α-UCdO4, +3% biaxial strain in the (0001) plane; DD-RSH-CAM; calculated E_g^dir: 4.735 eV
Sr3ScPt4 in P4/mmm; DFT-HSE06; heat of formation: -0.9 eV/atom
CuCoSnTe4 in Imma; PET-OMat-S (machine-learned potential); bulk modulus: 55 GPa
C2H5Cl in P21/c; HSE06+D3(BJ); calculated E_g^dir: 7.369 eV